Compound & Symmetry & System & Functional & Remark & Result \\
\hline
CoSn2 & I4/mcm & Bi substituting for Co, 1 in 8 & AM05 & - & D(E) averaged from about 0.4 eV below to about 0.4 eV above EF 0.650 states/eV per atom \\
BiB2O4F & P32 & germanium substituting for boron (next to 1 F and 3 O), substitution level 1/6 & r2SCAN & doubtful: the cell isn't fully relaxed & net spin magnetization integrated over the cell 1 μB; largest single-site spin moment (m_max) 0.150 μB \\